Simulation summary

trigonal Si3GeSn2 (P3m1, #156), (11-20) surface plane, 4.2 Å film, hydrogen-capped by LDA (remark: doubtful: it includes the strain energy of another functional's geometry) => γ (relative to bulk and molecular H2) 0.044 J m⁻²
trigonal SnSi2 (P3m1, #156), (11-20) surface plane, 8.2 Å film, hydrogen-capped by PET-OMat-S (machine-learned potential) => γ (relative to bulk and molecular H2) 0.071 J m⁻²
diamond cubic Si (Fd-3m), (001) surface, 12.2 Å film, hydrogen-capped by PET-OMat-S (machine-learned potential) => γ (relative to bulk and molecular H2) 0.384 J m⁻²
SnGe (R-3m), (0001) surface, 7.1 Å film, hydrogen-capped by PBE+D3 (remark: doubtful: it includes the strain energy of another functional's geometry) => γ (relative to bulk and molecular H2) 0.519 J m⁻²
SnGe5 (Imm2), (010) surface, 12.4 Å film, hydrogen-capped by WC (remark: doubtful: it includes the strain energy of another functional's geometry) => γ (relative to bulk and molecular H2) 0.269 J m⁻²
SnSi2Ge3 (P3m1), (11-20) surface, 8.2 Å film, hydrogen-capped by PET-OMAD-S (machine-learned potential) => γ (relative to bulk and molecular H2) 0.201 J m⁻²
4H-Ge, (0001) surface plane, 13.1 Å film, hydrogen-capped by PET-MAD-S 1.6 (machine-learned potential) => γ (relative to bulk and molecular H2) 0.343 J m⁻²
Si2GeSn (P3m1), (11-20) surface, 6.2 Å film, hydrogen-capped by LDA (remark: doubtful: it includes the strain energy of another functional's geometry) => γ (relative to bulk and molecular H2) 0.168 J m⁻²
SiGe (P3m1), (11-20) surface, 4.0 Å film, hydrogen-capped by r2SCAN => γ (relative to bulk and molecular H2) 0.211 J m⁻²
4H-SiC, (10-10) surface plane, 8.0 Å film, hydrogen-capped by MS2 (remark: doubtful: it includes the strain energy of another functional's geometry) => γ (relative to bulk and molecular H2) -0.136 J m⁻²
Ge3Si (P3m1), (11-20) surface, 9.9 Å film, hydrogen-capped by PET-MAD-S 1.6 (machine-learned potential) => γ (relative to bulk and molecular H2) 0.381 J m⁻²
Sn2GeSi (R3m), (11-20) surface, 6.4 Å film, hydrogen-capped by AM05 (remark: doubtful: it includes the strain energy of another functional's geometry) => γ (relative to bulk and molecular H2) 0.083 J m⁻²
tetragonal Si3CGe2 (I-4m2, #119), (100) surface plane, 7.3 Å film, hydrogen-capped by PBE (remark: doubtful: it includes the strain energy of another functional's geometry) => γ (relative to bulk and molecular H2) -0.325 J m⁻²
trigonal SnGe4Si (P3m1, #156), (11-20) surface plane, 4.1 Å film, hydrogen-capped by PBE => γ (relative to bulk and molecular H2) 0.281 J m⁻²
SnGeSi4 (P3m1), (11-20) surface, 4.0 Å film, hydrogen-capped by PBE => γ (relative to bulk and molecular H2) 0.139 J m⁻²
rhombohedral ordered Ge0.25Si0.75 (R3m, #160), (11-20) surface plane, 3.9 Å film, hydrogen-capped by BLYP (remark: doubtful: it includes the strain energy of another functional's geometry) => γ (relative to bulk and molecular H2) -0.035 J m⁻²
gray tin (Sn), (110) surface plane, 11.7 Å film, hydrogen-capped by PBE => γ (relative to bulk and molecular H2) 0.454 J m⁻²
orthorhombic Ge5Si (Imm2, #44), (010) surface plane, 18.2 Å film, hydrogen-capped by r2SCAN => γ (relative to bulk and molecular H2) 0.345 J m⁻²
C (Fd-3m), (111) surface, 12.3 Å film, hydrogen-capped by rev-vdW-DF2 => γ (relative to bulk and molecular H2) -0.547 J m⁻²
zincblende Si0.5Sn0.5, (110) surface plane, 8.6 Å film, hydrogen-capped by PBE => γ (relative to bulk and molecular H2) 0.284 J m⁻²
monoclinic Ge6Si (C2/m, #12), (001) surface plane, 9.2 Å film, hydrogen-capped by PBE => γ (relative to bulk and molecular H2) 0.271 J m⁻²
monoclinic Sn2SiGe3 (Cm, #8), (010) surface plane, 4.2 Å film, hydrogen-capped by PET-OMat-S (machine-learned potential) => γ (relative to bulk and molecular H2) 0.242 J m⁻²
SnSiGe2 (I-42d), (110) surface, 6.3 Å film, hydrogen-capped by PET-OMat-S (machine-learned potential) => γ (relative to bulk and molecular H2) 0.243 J m⁻²
SnGe3 (R3m), (11-20) surface, 4.2 Å film, hydrogen-capped by PET-MAD-S 1.6 (machine-learned potential) => γ (relative to bulk and molecular H2) 0.425 J m⁻²
orthorhombic SnSi5 (Imm2, #44), (010) surface plane, 5.9 Å film, hydrogen-capped by PBEsol => γ (relative to bulk and molecular H2) 0.181 J m⁻²
monoclinic ordered Ge0.8Si0.2 (C2/m, #12), (100) surface plane, 11.6 Å film, hydrogen-capped by PBE => γ (relative to bulk and molecular H2) 0.416 J m⁻²
monoclinic ordered Ge0.875Si0.125 (C2/m, #12), (001) surface plane, 8.0 Å film, hydrogen-capped by PBEsol => γ (relative to bulk and molecular H2) 0.307 J m⁻²